First-principles data

| Compound | Space group | Case | Functional | Remark | Result | measured |
|---|---|---|---|---|---|---|
| GeSb₂Te₄ | - | 2D sheet, two layers, parallel, Te over Te | PBE | doubtful | work function 4.17 eV | - |
| Si₆GeCSn₄ | Pmn2₁, no. 31 | 2 + 2 superlattice | PET-OMAD-S (machine-learned potential) | - | formation energy 0.30 eV/atom | - |
| Hg2Zn2Se2TeS | P3m1 | 2 + 2 superlattice | r2SCAN | - | volume 26.5 Å³/atom | - |
| Ta2SnSiC4 | P3m1 | 1 + 1 superlattice | PBEsol | - | density 8.520 g/cm³; mean distance to the nearest neighbour 2.032 Å; lattice constant a 3.329 Å; lattice constant c 11.30 Å; mean distance from Si to its 4 nearest neighbours 1.966 Å; mean distance from Sn to its 4 nearest neighbours 2.157 Å | - |
| ordered Mg₀.₅Cd₀.₅Te | P4̄m2, no. 115 | - | PET-MAD-S 1.6 (machine-learned potential) | - | formation energy -0.84 eV/atom | - |
| MgCdZn2Te4 | P3m1 | 1 + 1 superlattice | PBE+D3(BJ) | doubtful: it includes the strain energy of another functional's geometry | formation energy -0.45 eV/atom | - |
| ZnCdSeTe | P4̄m2, no. 115 | 2 + 2 superlattice | PBE+D3(BJ) | - | hole mass (harmonic mean over directions) 0.156 m_e | - |
| HfZrSnSiO₈ | Pmm2, no. 25 | 2 + 2 superlattice | MACE-MPA-0 (machine-learned potential) | - | volume 12.5 Å³/atom | - |
| Ta₂W₂CN | P2/m, no. 10 | - | r2SCAN | - | volume 13.0 Å³/atom | - |
| CdMgZn₂Se₂S₂ | P3m1, no. 156 | 2 + 2 superlattice | PET-OMat-S+D3(BJ) (machine-learned potential) | - | volume 23.2 Å³/atom | - |
| cubic GaN | - | - | PBEsol+D3(BJ) | - | calculated band gap 1.58 eV | band gap 3.23 eV (β, 300 K, direct) |
| MoSSe | - | sheet | LDA | doubtful: it includes the strain energy of another functional's geometry | formation energy -0.86 eV/atom | - |
| Cd₂AsI | - | 2D sheet, two layers, parallel, I over As | PBE+D3(BJ) | doubtful | ionization energy 4.06 eV | - |
| WCrN₂ | P6₃/mmc, no. 194 | - | PBEsol | - | density 12.06 g/cm³; mean distance to the nearest neighbour 2.086 Å; lattice constant a 2.803 Å; lattice constant c 10.68 Å; mean distance from Cr to its 6 nearest neighbours 2.074 Å | - |
| HfSnGeSiO₈ | I4̄, no. 82 | 1 + 1 superlattice | PBE0@PBE | - | calculated band gap 5.30 eV | - |
| CdSeO₄ | Cmcm, no. 63 | - | MACE-MPA-0 (machine-learned potential) | - | formation energy -1.03 eV/atom | CdSeO4 (phase not stated): formation enthalpy -633 kJ/mol (single crystal, 298 K) |